Computed values

Q: What does DFT-PBEsol give for tetragonal Ag1 Ba1 Ge1 Li1 Se4 (No. 82)?
A: The lattice constant a is 7.000 Å, the lattice constant c is 8.272 Å, the density is 5.249 g/cm³, the mean distance to the nearest neighbour is 2.549 Å, the shortest distance from Se to its first shell of neighbours is 2.365 Å and the longest distance from Se to its first shell of neighbours is 2.666 Å.

Task: estimate the DFT-PBE result for orthorhombic O5 Ta2 (No. 25) (biaxial ε∥ = -1%, (001) plane).
Answer: lattice constant a 3.827 Å, lattice constant b 7.342 Å, lattice constant c 6.272 Å, density 8.326 g/cm³, mean distance to the nearest neighbour 1.938 Å and shortest distance from Ta to its first shell of neighbours 1.925 Å
In the lab, unstrained O5 Ta2 (phase not stated) shows a density of 8.2 g/cm³ (given as specific gravity).

Q: What does DFT (LDA) give for trigonal Nb1 S6 Sb1 Sr1 (No. 149)?
A: The lattice constant a is 6.416 Å, the lattice constant c is 6.094 Å, the density is 3.781 g/cm³ and the mean distance to the nearest neighbour is 2.488 Å.

Q: What does PBE+D3(BJ) give for trigonal Ge1 S2 Se6 Sn3 (No. 164) (biaxial ε∥ = +1.6%, (0001) plane)?
A: The lattice constant a is 3.802 Å, the lattice constant c is 23.23 Å, the density is 5.519 g/cm³, the mean distance to the nearest neighbour is 2.674 Å, the shortest distance from Se to its first shell of neighbours is 2.634 Å and the longest distance from Se to its first shell of neighbours is 2.723 Å.

Q: What does DFT-r2SCAN give for tetragonal Ba1 Hf2 O6 Sn1 (No. 123) (at p = 10 GPa)?
A: The lattice constant a is 4.068 Å, the lattice constant c is 8.131 Å, the density is 8.749 g/cm³, the mean distance to the nearest neighbour is 2.196 Å and the mean distance from the Sn site to its 12 nearest neighbours is 2.866 Å.

Task: estimate the PBE+D3(BJ) result for VPt2Se4Te2 (C2/m) (+0.8% uniaxial strain along [010]).
Answer: lattice constant a 6.618 Å, lattice constant b 11.28 Å, lattice constant c 5.228 Å, density 8.626 g/cm³, mean distance to the nearest neighbour 2.555 Å and shortest distance from Se to its first shell of neighbours 2.518 Å

Q: What does DFT-PBEsol give for ScInAl4N6 (Cm)?
A: The lattice constant a is 5.623 Å, the lattice constant b is 9.781 Å, the lattice constant c is 5.106 Å, the density is 4.160 g/cm³, the mean distance to the nearest neighbour is 1.930 Å and the β of the conventional cell is 90.14 °.

Task: estimate the PBE+D3(BJ) result for WMoSe2S2 (P3m1).
Answer: lattice constant a 3.213 Å, lattice constant c 12.41 Å, density 7.511 g/cm³ and mean distance to the nearest neighbour 2.448 Å